- Pt₂Ni₂GeSi₃ (space group Pm), under biaxial strain of +0.8% in the (001) plane: PBEsol longest distance from Pt to its first shell of neighbours 2.918 Å, strain normal to the (001) plane -0.854 %
- Ge2Sn (space group P3m1): GFN1-xTB (tight binding) volume 26.9 Å³/atom
- Ga3As2Sb (space group I-4m2): PBE (remark: doubtful: the k-mesh, or the interpolation on it, may be too coarse) elastic constant C44 42.17 GPa, Poisson's ratio (Hill average) 0.248, Vickers hardness (empirical estimate) 5.097 GPa, longitudinal speed of sound in a polycrystal 4.432 km/s, transverse speed of sound in a polycrystal 2.564 km/s, elastic Debye temperature 286.4 K
- CdZnS₂ (space group R3m): PBE calculated band gap 1.26 eV
- FeNi₃B₂ (space group Fmm2), under biaxial strain of -0.75% in the (100) plane: PBE longest distance from B to its first shell of neighbours 2.148 Å, strain normal to the (100) plane 0.729 %
- TaS₂, two-dimensional structure: PET-OMat-S (machine-learned potential) mean in-plane Young's modulus of the sheet 87.49 N/m
- GePb4C5 (space group R3m): rev-vdW-DF2 formation energy 1.18 eV/atom
- Li₂PbSnTe₄ (space group I-4): PBEsol volume 35.5 Å³/atom
- In₆GeS (space group P-6m2): PBE formation energy 0.07 eV/atom
- SnPbSSe (space group Pm), uniaxially strained by -0.75% along [010]: rev-vdW-DF2 calculated smallest direct gap 0.883 eV
- CsCl-type TiRu: WC density of states within about 0.2 eV of the Fermi level 0.270 states/eV per atom, mean Fermi velocity 6.644 10⁵ m/s
- MgS (space group P3m1), +2% biaxial strain in the (0001) plane: PET-OMat-S+D3(BJ) (machine-learned potential) energy relative to the unstrained cell 5.447 meV/atom, mean in-plane stress, positive in tension 1.920 GPa